Calculated properties

CrNb2Se4(0001) slab (P-3m1) by r²SCAN+rVV10 => WF 5.50 eV
HfCo3(10-11) slab (R-3m) by r²SCAN => WF 3.82 eV
Ta2Mn3Al(11-20) slab (R-3m) by r²SCAN => WF 3.95 eV
MnTaN(001) slab (P4/nmm) by r²SCAN => WF 3.52 eV
Mn2CoBe (P42/mnm), (210) surface by r²SCAN => WF 4.03 eV
AgGaAl2(01-12) slab (R-3m) by r²SCAN => WF 4.29 eV
Hf3O(11-23) slab (R-3c) by PBEsol => WF 3.90 eV
Hf2Ti3C4(101) slab (C2/m) by r²SCAN => WF 3.79 eV
Mn2NbAl(331) slab (Fm-3m) by PBEsol => WF 4.12 eV
L12-ordered Mn3Ir(221) slab by r²SCAN => WF 4.24 eV
CoSi(001) slab (P2_1/c), spin-paired calculation by r²SCAN => WF 4.60 eV; vs expt.: CoSi (P213): work function = 4.87 eV (polycrystal)
Ni4B3(11-1) slab (C2/c), spin-paired calculation by r²SCAN => WF 4.80 eV
Ti3N(20-21) slab (P6_322) by r²SCAN => WF 3.13 eV
NbMnAs(111) slab (Pnma) by r²SCAN => WF 3.78 eV
Zr2GaC (P63/mmc), (10-10) surface by r²SCAN => WF 3.35 eV
Pt3Ga2As(011) slab (Pnma) by r²SCAN => WF 4.86 eV
Cr2Te2S (Pbcn), (011) surface by r²SCAN+rVV10 => WF 5.31 eV
Fe3Co4 (R-3), (3-2-12) surface by r²SCAN => WF 4.90 eV
V3Mn2C4(01-14) slab (P-3m1) by r²SCAN => WF 4.24 eV
Y2HfH7(0001) slab (P-3m1) by r²SCAN => WF 2.89 eV
VCr3Mn(511) slab (Cmmm) by r²SCAN => WF 4.58 eV
Li5NiN2(21-30) slab (P6/mmm) by r²SCAN => WF 2.60 eV
LaCo2(110) slab (I4_1/amd) by r²SCAN => WF 3.22 eV
ZrMn2Ir3(20-21) slab (P-3m1) by r²SCAN => WF 4.60 eV